Simulation summary

[DFT (r2SCAN)] Zr solute at the Σ7(21-30)[0001] STGB in hcp Ru, substituting for Ru 2.3 Å from the boundary plane, one solute atom per 0.61 nm² (remark: this method missed its lab check): segregation energy from a substitutional site in bulk Ru (negative if bound) = -0.99 eV
[DFT-PBEsol] tungsten at the coincidence-lattice interface between the (0001) face of Ru and the (001) face of TiN, one solute atom per 1.01 nm², matched at 16:11 surface cells, rotated by 4.3°, TiN strained by 3.1% and -0.2% (remark: not checked against measurements; an idealized interface, with no sites tried inside the TiN): segregation energy from a substitutional site in bulk Ru (negative if bound) (most stable site) = -0.38 eV
[DFT (r2SCAN)] Zn segregated to the coincidence interface between Ru(0001) and Si-terminated 3C-SiC(111), substituting for Ru 1.2 Å from the interface plane, one solute atom per 0.76 nm², matched at 4:3 surface cells, rotated by 30°, SiC strained by 1.4% and 1.4% (remark: not checked against measurements; an idealized interface, with no sites tried inside the SiC): segregation energy from a substitutional site in bulk Ru (negative if bound) = -0.63 eV